We ran HSE06 on La10Ag8ZnCu in I4/mmm (remark: doubtful: it includes the strain energy of another functional's geometry) and found that its energy relative to the composition-weighted average of La<sub>5</sub>Ag<sub>4</sub>Cu and La<sub>5</sub>Ag<sub>4</sub>Zn in their P4/mmm forms is 3.088 meV/atom.